Crystal, Case, Functional, Remark, Area share of the (110) faces [%], Area share of the (100) faces [%]
Wulff shape of tetragonal (P42/nmc) HfO2, "indexed on the primitive cell, bare, built from the faces (001), (100), (101), (110), (112)", r2SCAN+rVV10, not checked against measurements, 8, 9